First-principles data

compound  space group  theory  remark  calculated smallest direct band-gap energy Eg,dir [eV]
Li2Er8H8S9  #166  HSE06  4f levels left out  2.50